DFT results

* H–Si(111) (one Si–H bond per top-layer atom), surface Si atom (bonded to 3 Si, and to C of the adsorbate; 0.1 Å above the adsorbate-free surface's top heavy atom) beside reacted C2H4 (turned into C2H5 (with H from the slab, on Si)), coverage 0.87 per nm²: HSE06 ΔSCF on r2SCAN+rVV10 geometries (remark: other products may be lower) Si 2p3/2 XPS peak position on a binding-energy scale zeroed at the adsorbate-free surface's vacuum level and calibrated with one measured line 104.17 eV, silicon 2p3/2 core-electron binding energy shift (ΔCEBE) from the same level in the substrate 0.11 eV
* amorphous SiO2 with 4.1 Si-CH3 groups/nm², surface Si atom (bonded to 3 O, and to F of the adsorbate; 1.3 Å below the adsorbate-free surface's top heavy atom) beside reacted ClF3 (split into ClF (with no bond to the surface), CH3F (with CH3 from the slab, with no bond to the surface) and F (on Si)), coverage 0.69 per nm²: HSE06 ΔSCF on r2SCAN+rVV10 geometries (remark: its lab check passed, but had no case like this; one small patch, and a learned potential made the glass; other products may be lower) Si 2p3/2 XPS peak position on a binding-energy scale zeroed at the adsorbate-free surface's vacuum level and calibrated with one measured line 108.68 eV, silicon 2p3/2 core-electron binding energy shift (ΔCEBE) from the same level in the substrate 0.57 eV